wurtzite Al₀.₆₇Sc₀.₃₃N containing 16.7 at.% lanthanum relative to total cations, (0001) film at 0% biaxial strain, one quasi-random Al24Sc16La8N48 cell, lowest unconstrained path found for polarization reversal in 48 formula units by DFT (PBEsol) (remark: not checked against measurements) -> polarization switching barrier 32.4 meV per formula unit
(110) face of bare molybdenum, ordered monolayer of the phosphonic acid C8H19O3P (R-PO(OH)2 → RPO3* + H2, R = octyl), 4.09 molecules per nm², 2 per cell by rev-vdW-DF2 (remark: this kind of calculation missed its lab check) -> ML thickness (top atom of uncoated substrate to top atom of film, leaving out H) 10.6 angstrom
gas-phase reaction Hf(iBu)(NMe2)3 → HfH(NMe2)3 + Me2C=CH2 by r2SCAN-D4//PBE0-D3(BJ) (remark: not checked against measurements) -> ΔH_298K for the reaction 100.6 kJ mol⁻¹
pristine β-Si₃N₄(0001), surface N atom (bonded to 2 Si, and to Zn of the adsorbate; 0.2 Å below the adsorbate-free surface's top heavy atom; N-Si 1.69 to 1.73 Å, N-adsorbate Zn 1.95 Å) beside reacted ZnEt2 (split into C2H5Zn (on N and Si) and C2H5 (on Si)), coverage 0.67 per nm² by PBEsol ΔSCF on r2SCAN+rVV10 geometries (remark: its lab check passed, but had no case like this; the surface is metastable, as it has a lower form; other products may be lower) -> BE(N 1s) relative to E_vac of the surface prior to adsorption (single-line experimental calibration) 402.36 eV, binding energy offset of the nitrogen 1s photoemission peak from the substrate's own peak -0.45 eV
gas-phase ligand exchange between ZrF₄ and AlH(CH₃)₂ to form ZrHF₃ and Al(CH₃)₂F by ωB97X-D3(BJ) -> molar reaction entropy ΔrS at T = 298 K and p = 1 bar 13.6 J/(mol K), ΔZPE of reaction 0.7 kJ mol⁻¹
the gas-phase reaction CaEt2 → CaEt + Et by ωB97M-V//PBE0-D3(BJ) (remark: not checked against measurements) -> ΔH_diss(298 K) of the bond 189.4 kJ mol⁻¹, ΔGr at 298 K and 1 bar 142 kJ mol⁻¹, ΔGr at 500 K and 1 bar 107 kJ mol⁻¹, ΔGr at 700 K and 1 bar 72 kJ mol⁻¹
amorphous InGaZnO₄ with a low mass density of 4.75 g cm⁻³, O atom (bonded to 2 In and 1 Zn at 1.95 to 2.06 Å), defect-free, quenched sample 3 by LAK on r2SCAN geometries (remark: such values missed their lab check; a learned potential made the glass) -> ¹⁷O NMR quadrupolar coupling parameter C_Q 4.93 MHz
the reaction CH2C* → CH2* + C* on Si-terminated C49-TiSi2(021) (axes a < c < b) by harmonic transition-state theory on r2SCAN+rVV10//rev-vdW-DF2 (remark: the same calculation in rev-vdW-DF2 missed its lab check on barriers) -> log10 of the forward rate constant in s⁻¹ at 200 °C 2.3, log10 of the forward rate constant in s⁻¹ at 300 °C 4.1, log10 of the forward rate constant in s⁻¹ at 400 °C 5.4, log10 of the backward rate constant in site⁻¹ s⁻¹ at 300 °C and unit coverages 0.0
the reaction CHCC* → CH* + C2* on Co(0001) by RPBE//rev-vdW-DF2 (remark: not checked against measurements) -> reaction energy relative to isolated adsorbed species, without coadsorbate interactions 0.17 eV
gaseous Ru(C2Me2)(CO)3⁺, doublet, cation of: (2-butyne)tricarbonylruthenium by ωB97X-D3(BJ) -> shortest distance from the central ruthenium atom to a ligand carbon atom 1.938 angstrom, max. central atom-ligand distance d(Ru-C) 2.335 angstrom, smallest ∠(C–Ru–C) 92 °, largest C–Ru–C bond angle 177 °, smallest C-Ru-C2Me2 angle 88 degrees, largest C-Ru-C2Me2 angle 180 degrees
hydrogen interstitial near the heterointerface of an amorphous Al₂O₃ film on amorphous InGaZnO₄, 4.5 Å into the amorphous InGaZnO4 from interface 1, bonded to 1 O at charge +1, bonded to 1 Ga at charge -1, Fermi level at the VBM of amorphous InGaZnO4, against H2 molecules by HSE06 hybrid DFT (remark: one site in one model; the H stays a proton, with its electrons on the stack's own atoms; not checked against measurements) -> formation energy, charge state 0 0.97 eV
WC in P6̄m2, hexagonal, freestanding 0.73 nm (112̄0) film, 5 atomic layers by RPBE on rescaled r2SCAN geometries (remark: functionals differ widely on its moments) -> density of states at the Fermi level 0.426 states/(eV atom)
α-cristobalite SiO₂(101) surface with 4.9 single silanol groups per nm², C atom (in C3H9NSi; bonded to 3 H and Si) of the adsorbed product of the step O-SiMe2(NMe2)* + H → O-SiMe(NMe2)* + CH4 (earlier: SiMe2(NMe2)2 binds at O-H and loses NMe2 as HNMe2), coverage 0.61 per nm² by r2SCAN ΔSCF on r2SCAN+rVV10 geometries (remark: its lab check passed, but had no case like this; the product may have lower forms) -> BE(C 1s) relative to E_vac of the surface prior to adsorption (single-line experimental calibration) 289.90 eV
the gas-phase ion-pair formation e⁻ + Mg(iPr)Cl → MgCl⁻ + iPr⁺ + e⁻ by r2SCAN-D4//ωB97X-D3(BJ) (remark: not checked against measurements) -> Eth (thermochemical, 0 K) 7.87 eV
isolated system of one neutral tin atom and one neutral tantalum atom, lowest electronic state found, spin-unrestricted by scalar-relativistic CCSD(T) (remark: less sure, as one determinant describes the pair poorly; unlike r2SCAN's) -> N↑ − N↓ at 1.6 Å separation 1
gaseous SiCl(NH2)2, name: diamidochlorosilicon by ωB97M-V//ωB97X-D3(BJ) -> energy change on structural relaxation of the cation after vertical ionization -1.66 eV, anion relaxation energy (E_relaxed − E_neutral geometry) -0.93 eV
polar orthorhombic (Pca21) ZrO₂ with Sc on 6.25% of the cation sites and Mo on 3.12% of the cation sites, stress-free, one quasi-random Zr29Sc2MoO64 cell, single domain, axis 1 the long one and 3 along the polarization as counted from fluorite by DFT-LDA (remark: not checked against measurements) -> piezoelectric coefficient e33 -1.89 C m⁻², piezoelectric coefficient e31 -1.57 C m⁻², piezoelectric coefficient e32 -1.86 C m⁻², piezoelectric coefficient e15 -0.24 C m⁻², piezoelectric coefficient e24 0.80 C m⁻²
NH₂ adsorbed on the clean Si-Co-Si-terminated CoSi₂(111) surface, coverage 0.91 per nm², intact by r2SCAN+rVV10 -> net QTAIM charge of the adsorbate -0.65 e, adsorbate-induced work function change -0.59 eV, adsorbate spin magnetic moment from Hirshfeld partitioning (absolute value) 0.00 μ_B
bare Si(100), with buckled dimers (p(2×2)), C atom (in C2H6Pt; bonded to 3 H and Pt; one of 2 alike) of reacted Pt(MeCp)Me3 (split into C8H13Pt (on Si) and CH3 (on Si)), coverage 0.85 per nm² by r2SCAN+rVV10 (remark: other products may be lower) -> C–H bond length 1.09 angstrom, C–Pt bond length 2.10 angstrom, height relative to the topmost heavy atom of the surface before adsorption 2.8 angstrom
amorphous oxide with a metal composition of In:Ga:Zn = 2:1:2, Ga atom (bonded to 4 O; 2.69 Å from the defect) at an O vacancy (charge +2; the missing O was bonded to 1 In, 1 Ga and 1 Zn; nearest metals Zn at 2.3 Å, Ga at 2.7 Å, In at 3.0 Å, In at 3.1 Å and Ga at 3.4 Å) by HSE06 on r2SCAN geometries (remark: such values missed their lab check; a learned potential made the glass; the sign means little, as η is near 1) -> quadrupole interaction constant C_Q of the ⁷¹Ga nucleus -29.3 MHz
gaseous PbOF, name: fluorooxolead by PBE0-D3(BJ)//ωB97X-D3(BJ) (remark: not checked against measurements; a ground state's spin is unsure) -> adiabatic ionization energy (AIE) 9.87 eV
the reactant complex of the gas-phase ligand exchange RhCl(CO)2 + Al(C2H5)3 → Rh(C2H5)(CO)2 + Al(C2H5)2Cl, singlet by ωB97M-V//ωB97X-D3(BJ) (remark: not checked against measurements) -> enthalpy at 298 K with respect to the infinitely separated reactants -141.6 kJ mol⁻¹
cubic Y2O3 in Ia-3, interstitial Pt by HSE06 hybrid DFT -> dNN(Pt–O) at q = +4 2.05 angstrom, dNN(Pt–O) at q = +3 2.06 angstrom, dNN(Pt–O) at q = +2 2.06 angstrom, dNN(Pt–O) at q = 0 1.95 angstrom, dNN(Pt–O) at q = -2 2.51 angstrom, dNN(Pt–Y) at q = -3 2.48 angstrom
the gas-phase dissociation RuOF2⁺ → RuF2 + O⁺ by ωB97M-V//ωB97X-D3(BJ) (remark: not checked against measurements; a ground state's spin is unsure) -> energy change on dissociation at 0 K 6.91 eV